First-principles data

1. Tl4ScPu3S8 (space group R-3m): r²SCAN+rVV10 formation energy -1.53 eV per atom
2. YPd12In3 (space group P4/mmm): r2SCAN plasma frequency 3.76 eV, rms Fermi velocity 3.56 ×10⁵ m/s, resistivity times mean free path 14.7 ×10⁻¹⁶ Ω m², lowest plasma frequency 2.93 eV, highest plasma frequency 4.11 eV, resistivity times mean free path along best axis 12.8 ×10⁻¹⁶ Ω m²
3. Ru4RhPt4 (space group I4/mmm): r2SCAN mean Bader charge (Ru) 0.30 e, mean Bader charge (Rh) 0.09 e, mean Bader charge (Pt) -0.33 e
4. Sr7CaTi8O24 (space group Pm-3m): r2SCAN energy above hull 9 meV/atom, cohesive energy 6.45 eV/atom, density 4.97 g/cm³